DFT results

DFT-r2SCAN run on intermetallic Ni₂Al₃ [P-3m1], vacancy-mediated Zn diffusion, on the Al sublattice, in a pair with one Al vacancy finished: Bader charge of Zn (at the transition state) = 0.05 e, magnetic moment of Zn (at the transition state) = 0 μB, relaxation volume (at the transition state) = -2.3 Å³, shortest Zn-Ni distance (at the transition state) = 2.46 Å, shortest Zn-Al distance (at the transition state) = 2.68 Å
DFT-r2SCAN run on added Zn atom in a-Hf₄₁Si₁₁N₄₈, relaxed from the largest voids, site-averaged (remark: a learned potential made the glass) finished: Bader charge of Zn (at rest) = -0.14 e, Bader volume of Zn (at rest) = 17.8 Å³, magnetic moment of Zn (at rest) = 0 μB, distance from Zn to its nearest atom (at rest) = 2.13 Å
DFT-r2SCAN run on zinc-blende ZnS [F-43m], Cu on Zn's site, charge -1, atom: Zn with 4 S at 2.30 to 2.35 Å, 3.8 Å from the defect finished: Bader charge of Zn (ground state) = 0.93 e, change in the Bader charge of Zn (from the perfect crystal) = -0.01 e
DFT-r2SCAN run on tungsten carbide WC [P-6m2], Zn at an interstitial site (Znᵢ) finished: Bader charge of Zn = 0.06 e, magnetic moment of Zn = 0 μB, relaxation volume = 14.4 Å³, shortest Zn-C distance = 1.86 Å, shortest Zn-W distance = 2.34 Å
DFT-r2SCAN run on added Zn atom in a-Ru₇₀Ta₃₀, relaxed from the largest voids, site-averaged (remark: a learned potential made the glass) finished: Bader charge of Zn (at rest) = -0.03 e, Bader volume of Zn (at rest) = 12.1 Å³, magnetic moment of Zn (at rest) = 0 μB, distance from Zn to its nearest atom (at rest) = 2.49 Å
DFT-r2SCAN run on alpha-GaN, Zn dopant on a Ga site next to an Al dopant on a Ga site (Zn_Ga–Al_Ga), charge -1, atom: Zn with 4 N at 2.02 to 2.03 Å, part of the defect finished: Bader charge of Zn (ground state) = 1.10 e
r2SCAN on r2SCAN+rVV10 geometries run on wurtzite ZnO(10-10) fluorinated to 11.9 F/nm², surface Zn atom (bonded to O and 2 F, and to O of the adsorbate; 0.9 Å below the adsorbate-free surface's top heavy atom; one of 2 alike) beside reacted acetylacetone (enol) (split into C5H7O2 (on Zn) and H (on O)), at a coverage of 0.75/nm² (remark: the surface is metastable, as it has a lower form; other products may be lower) finished: Bader charge of Zn (ground state) = 1.43 e, Bader charge of Zn (with the core hole, counting its charge) = 2.02 e, range of the initial-state Zn 2p3/2 shifts over the like atoms (highest less lowest) = 0.10 eV
DFT-r2SCAN run on titanium tantalum nitride TiTaN₂ [I4₁/amd], Zn interstitial migration, chemically ordered alloy finished: Bader charge of Zn (at the transition state) = 0.81 e, magnetic moment of Zn (at the transition state) = 0 μB, relaxation volume (at the transition state) = 20.8 Å³, shortest Zn-N distance (at the transition state) = 1.83 Å, shortest Zn-Ti distance (at the transition state) = 2.17 Å